V2Se3 in C2/m, no. 12, uniaxial strain ε = +0.8% along [010] / rVV10 / E_strain: 0.612 meV atom⁻¹ / longitudinal stress in uniaxial tension (+) or compression (−): 1.207 GPa
ordered LaAu2ZnAl0.5Ga0.5 in C222, no. 21, +1.8% shear deformation between [100] and [010] / MACE-MPA-0 (machine-learned potential) / E_strain: 0.556 meV atom⁻¹ / shear stress: 0.463 GPa
Zr6FeGaSn in P-6, no. 174, under biaxial strain of -3% in the (0001) plane, other dimensions fixed / PET-OMAD-S (machine-learned potential) / E_strain: 26.88 meV atom⁻¹ / average of the two in-plane principal stresses (tension taken as positive): -7.688 GPa
HfZrTiSe6 in P312, no. 149, biaxial ε∥ = +1%, (0001) plane / r2SCAN+D3(BJ) / E_strain: 2.001 meV atom⁻¹ / average of the two in-plane principal stresses (tension taken as positive): 1.409 GPa
YFe2GeP in I4mm, -2.4% uniaxial strain along [110] / MACE-MPA-0 (machine-learned potential) / E_strain: 4.682 meV atom⁻¹ / longitudinal stress in uniaxial tension (+) or compression (−): -4.273 GPa
B20 RuSi, uniaxial strain ε = +2.4% along [110] / r²SCAN / E_strain: 6.805 meV atom⁻¹ / longitudinal stress in uniaxial tension (+) or compression (−): 6.912 GPa
rhombohedral KNbO3, biaxial ε∥ = -4.5%, (11-20) plane / r²SCAN / E_strain: 51.76 meV atom⁻¹ / average of the two in-plane principal stresses (tension taken as positive): -16.22 GPa
ordered CdS0.5Se0.25Te0.25 in P3m1, no. 156, uniaxial strain ε = -2% along [0001] / DFT-LDA / E_strain: 2.130 meV atom⁻¹ / longitudinal stress in uniaxial tension (+) or compression (−): -1.216 GPa
RhNi7 in Fm-3m, -1.6% biaxial strain in the (001) plane / GGA-PBEsol / E_strain: 5.577 meV atom⁻¹ / average of the two in-plane principal stresses (tension taken as positive): -5.045 GPa
HfTi2Cu4Si4 in Imm2, -0.5% biaxial strain in the (010) plane / CHGNet 0.3.0 (machine-learned potential) / E_strain: 0.453 meV atom⁻¹ / average of the two in-plane principal stresses (tension taken as positive): -0.969 GPa
Lu2SnO in P4/nmm, no. 129, uniaxial strain ε = +4.5% along [110] / SevenNet-l3i5 (machine-learned potential) / E_strain: 18.99 meV atom⁻¹ / longitudinal stress in uniaxial tension (+) or compression (−): 6.542 GPa
Ta3NbO10 in Cm, +0.8% biaxial strain in the (001) plane / r²SCAN / E_strain: 2.736 meV atom⁻¹ / average of the two in-plane principal stresses (tension taken as positive): 4.134 GPa
Sr2RhCdN in P4/mmm, no. 123, uniaxial strain ε = -2% along [001] / SevenNet-l3i5 (machine-learned potential) / E_strain: 3.197 meV atom⁻¹ / longitudinal stress in uniaxial tension (+) or compression (−): -2.281 GPa
BaAg2Ge2 in I4/mmm, no. 139, uniaxial strain ε = +2.4% along [100] / SevenNet-l3i5 (machine-learned potential) / E_strain: 2.205 meV atom⁻¹ / longitudinal stress in uniaxial tension (+) or compression (−): 1.233 GPa
AgCuInGaSe4 in I-4, +1% biaxial strain in the (100) plane / PET-OMat-S (machine-learned potential) / E_strain: 0.834 meV atom⁻¹ / average of the two in-plane principal stresses (tension taken as positive): 0.512 GPa
ordered BaIn2.5Al1.5 in P-4m2, no. 115, biaxial ε∥ = +1.5%, (001) plane / GGA-PBEsol / E_strain: 2.912 meV atom⁻¹ / average of the two in-plane principal stresses (tension taken as positive): 1.004 GPa
Mn6B2Si in Immm, -0.8% biaxial strain in the (100) plane / MACE-MPA-0 (machine-learned potential) / E_strain: 1.352 meV atom⁻¹ / average of the two in-plane principal stresses (tension taken as positive): -2.837 GPa
θ-Al2Cu in I4/mcm, -1.2% biaxial strain in the (100) plane / EAM (force field) / E_strain: 3.223 meV atom⁻¹ / average of the two in-plane principal stresses (tension taken as positive): -2.920 GPa
BaMg2LaFe in P4/mmm, no. 123, biaxial ε∥ = -1%, (001) plane / MACE-MPA-0 (machine-learned potential) / E_strain: 1.213 meV atom⁻¹ / average of the two in-plane principal stresses (tension taken as positive): -0.678 GPa
Ta2Mo9 in C2/m, no. 12, +2.25% shear deformation between [001] and [010] / PET-OMat-S (machine-learned potential) / E_strain: 2.258 meV atom⁻¹ / shear stress: 1.974 GPa
Hf2IrSi2 in P4/mbm, +3% shear strain between [100] and [001] / PET-OMat-S (machine-learned potential) / E_strain: 5.077 meV atom⁻¹ / shear stress: 3.326 GPa
InBiSe2 in R3m, no. 160, uniaxial strain ε = +1% along [1-100] / DFT-LDA / E_strain: 0.366 meV atom⁻¹ / longitudinal stress in uniaxial tension (+) or compression (−): 0.434 GPa
In5AlP4As2 in P3m1, no. 156, biaxial ε∥ = +2%, (11-20) plane / GFN1-xTB (tight binding) / E_strain: 6.526 meV atom⁻¹ / average of the two in-plane principal stresses (tension taken as positive): 2.035 GPa
ordered HfIrCoGa0.5Al0.5 in P-4m2, no. 115, under biaxial strain of -2.4% in the (001) plane, other dimensions fixed / MACE-MPA-0 (machine-learned potential) / E_strain: 25.10 meV atom⁻¹ / average of the two in-plane principal stresses (tension taken as positive): -12.05 GPa
BaSrGeAs2 in P21, no. 4, biaxial ε∥ = +0.75%, (001) plane / MACE-MPA-0 (machine-learned potential) / E_strain: 0.781 meV atom⁻¹ / average of the two in-plane principal stresses (tension taken as positive): 0.544 GPa
rhombohedral S in R-3, -2.25% biaxial strain in the (11-20) plane, other dimensions held / PET-MAD-S 1.6+D3(BJ) (machine-learned potential) / E_strain: 2.041 meV atom⁻¹ / average of the two in-plane principal stresses (tension taken as positive): -0.668 GPa
TaMoRuCo4Rh in Amm2, no. 38, uniaxial [100] strain of +3%, laterally clamped / MACE-MPA-0 (machine-learned potential) / E_strain: 14.11 meV atom⁻¹ / longitudinal stress in uniaxial tension (+) or compression (−): 11.15 GPa
CsY2TlTe4 in P-6m2, +1.2% biaxial strain in the (0001) plane / PET-OMat-S (machine-learned potential) / E_strain: 1.671 meV atom⁻¹ / average of the two in-plane principal stresses (tension taken as positive): 0.589 GPa
wolframite-type GaTaO4, biaxial ε∥ = +1%, (010) plane / r²SCAN / E_strain: 2.529 meV atom⁻¹ / average of the two in-plane principal stresses (tension taken as positive): 3.804 GPa
wolframite-type ScTaO4 in P2/c, no. 13, uniaxial strain ε = -2.4% along [010] / r²SCAN / E_strain: 3.996 meV atom⁻¹ / longitudinal stress in uniaxial tension (+) or compression (−): -4.260 GPa
Zn6SSe2Te3 in Pm, no. 6, under biaxial strain of +3% in the (001) plane, other dimensions fixed / Stillinger-Weber (force field) / E_strain: 24.23 meV atom⁻¹ / average of the two in-plane principal stresses (tension taken as positive): 4.752 GPa
rock-salt NiO, under biaxial strain of +1.6% in the (001) plane, other dimensions fixed / rigid-ion Morse (force field) (remark: not the ground state) / E_strain: 6.306 meV atom⁻¹ / average of the two in-plane principal stresses (tension taken as positive): 6.511 GPa